First-principles data

According to DFT-PBE, ReO (#221) has a bulk modulus of 313 GPa.

According to DFT-PBEsol, NaHoO$_{2}$ (#166) has a density of 6.77 g/cm³.